DFT results

α-cristobalite SiO2(101) with 4.9 single silanols per nm², reaction O-AlH2(NMe3)* + H2O → O-AlH(OH)(NMe3)* + H2 (co-reactant's ligand exchange; following O-H* + AlH3(NMe3) → O-AlH2(NMe3)* + H2; the grafted Al is bonded to one O of the surface), 1.63 nm² cell
functional: transition-state theory on RPBE//r²SCAN+rVV10
remark: r2SCAN+rVV10 missed its lab check on barriers; a higher saddle may lie on the way
log10 of the rate of crossing the barrier in s⁻¹ (from the gas at 1 Torr, per free site, 100 °C): -3.0
log10 of the rate of crossing the barrier in s⁻¹ (from the gas at 1 Torr, per free site, 200 °C): -2.2
log10 of the rate of crossing the barrier in s⁻¹ (from the gas at 1 Torr, per free site, 300 °C): -1.7
log10 of the rate of crossing the barrier in s⁻¹ (from the gas at 1 Torr, per free site, 400 °C): -1.3
log10 of the rate constant of crossing the barrier in s⁻¹ (from the adsorbed state, 100 °C): 3.5
log10 of the rate constant of crossing the barrier in s⁻¹ (from the adsorbed state, 200 °C): 5.2